Calculated properties

At the r²SCAN level, LiNbO$_{3}$ (R3c) (structure type LiNbO$_{3}$, compressive load ∥ [0001], other σ$_{ij}$ = 0) shows a transverse strain (along [2-1-10], at 12% compressive strain) of 3.6 %, a transverse strain (along [2-1-10], at 14% compressive strain) of 4.1 % and a transverse strain (along [2-1-10], at 16% compressive strain) of 4.5 %.

According to rev-vdW-DF2, an ordered monolayer of the thiol C6H5F9S (R-SH → RS* + H*, R = 1H,1H,2H,2H-perfluorohexyl, H* on a surface anion) on pristine m-WO$_{3}$(001) (1-molecule cell, 1.84 molecules/nm²) (remark: this kind of calculation missed its lab check; such tilts were far too large; protons moved, so the layer isn't quite the equation's product) has a tilt of the tails from the surface normal of 69 degrees.